Simulation summary

## monoclinic In2Na2S3 (space group C2/m, #12)
PET-MAD-S 1.6 (machine-learned potential) results
lowest q = 0 optical phonon frequency ν_opt (minus sign if imaginary): -66.43 cm-1

## SnGeO4 (space group Cmmm), +3% uniaxial strain along [100]
rigid-ion Morse (force field) results
lowest q = 0 optical phonon frequency ν_opt (minus sign if imaginary): 181.2 cm-1